Computed values

## ordered Mo0.5W0.5Si2 (space group Pmmn, no. 59), 2 + 2 superlattice
PBEsol results
mean distance from W to its 10 nearest neighbours: 2.611 Å